DFT results

Compound  Symmetry  Functional  Remark  Result
zinc aluminum telluride (ZnAl<sub>2</sub>Te<sub>4</sub>)  P-42m, tetragonal  HSE  -  calculated direct band gap 2.315 eV
ordered Mg<sub>0.25</sub>Cd<sub>1.75</sub>C  P-43m, cubic  r²SCAN  doubtful: the cell and its end members may not have kept one structure  alloy formation enthalpy from the Fm-3m parent compounds Mg<sub>2</sub>C and Cd<sub>2</sub>C -4.360 meV per atom